Simulation summary

With r2SCAN+rVV10, we obtain for vacancy-compensated Ca-doped Pca2₁ ZrO2, Ca on 6.25% of cation sites and vacancies on 3.12% of O sites (clamped to the polar phase's (111) plane at 0% biaxial strain, in its own lowest orientation, one quasi-random Zr30Ca2O62 cell) (remark: the best-oriented polar phase is strongly distorted) a mean Bader charge on Ca atoms of 1.60 e, a mean Bader charge on Zr atoms of 2.69 e and a mean Bader charge on O atoms of -1.35 e.